Pd2LaSi2 (space group I4/mmm) by r²SCAN → D_calc 7.41 g/cm3, energy above the convex hull of competing phases -44 meV/atom, energy of cohesion 5.25 eV/atom, DOS at E_F 0.46 per eV per atom
montroydite (mercury(II) oxide) by r2SCAN+rVV10 → D_calc 11.23 g/cm3, energy above the convex hull of competing phases -414 meV/atom, energy of cohesion 2.24 eV/atom [experiment: density 11.1 g/cm³ (montroydite, orthorhombic, 277 K), cohesive energy 2.0797 eV per atom (enthalpy of atomisation at 298 K)]